Within DFT-PBEsol, Cu2InAlO4 (P-6m2) (+2% strain applied along the [0001] axis) is found to have a lattice constant a of 3.046 Å, a lattice constant c of 23.54 Å, a density of 5.844 g/cm³, a mean distance to the nearest neighbour of 1.915 Å, a shortest distance from Cu to its first shell of neighbours of 1.860 Å and a longest distance from Cu to its first shell of neighbours of 1.871 Å.
Within DFT-PBEsol, MoGaAs (I4mm) is found to have a lattice constant a of 3.279 Å, a lattice constant c of 8.331 Å, a density of 8.918 g/cm³, a mean distance to the nearest neighbour of 2.645 Å, a shortest distance from Mo to its first shell of neighbours of 2.628 Å and a longest distance from Mo to its first shell of neighbours of 3.279 Å.
Within DFT-PBE, VNbO4 (P2_1) (AFM, alternating (001) planes) is found to have a lattice constant a of 5.598 Å, a lattice constant b of 4.733 Å, a lattice constant c of 5.616 Å, a density of 5.139 g/cm³ and a mean distance to the nearest neighbour of 1.965 Å.
An atomically thin sheet of In4Ga2Se5S was studied in DFT-PBEsol, where its lattice constant a equals 3.877 Å, its lattice constant b equals 20.18 Å, its mean distance to the nearest neighbour equals 2.509 Å, its height between the outermost atoms equals 5.337 Å, its shortest distance from In to its first shell of neighbours equals 2.531 Å and its longest distance from In to its first shell of neighbours equals 2.761 Å.
HfTaC2 (Cm) (-1% biaxial strain in the (001) plane) was studied in DFT-r2SCAN, where its lattice constant a equals 10.07 Å, its lattice constant b equals 4.487 Å, its lattice constant c equals 6.456 Å, its density equals 13.80 g/cm³, its mean distance to the nearest neighbour equals 2.242 Å and its shortest distance from Hf to its first shell of neighbours equals 2.244 Å. Experimentally, unstrained Ta0.5Hf0.5C (alloy, rock salt, Fm-3m) has a density of 13.6 g/cm³ (X-ray diffraction).
Within DFT-PBEsol, ZnCdGaAl3O8 (R3m) ((0001) biaxial strain, ε = -1.5%) is found to have a lattice constant a of 5.754 Å, a lattice constant c of 14.69 Å, a density of 5.398 g/cm³, a mean distance to the nearest neighbour of 1.931 Å, a shortest distance from Ga to its first shell of neighbours of 1.980 Å and a longest distance from Ga to its first shell of neighbours of 2.011 Å.
Within DFT-PBE, Ag4CuNiIn2 (Pmm2) is found to have a lattice constant a of 4.681 Å, a lattice constant b of 5.676 Å, a lattice constant c of 5.173 Å, a density of 9.464 g/cm³ and a mean distance to the nearest neighbour of 2.816 Å.
AgMn3F7 (Imma) was studied in PBE+U, where its lattice constant a equals 7.426 Å, its lattice constant b equals 11.00 Å and its lattice constant c equals 7.684 Å.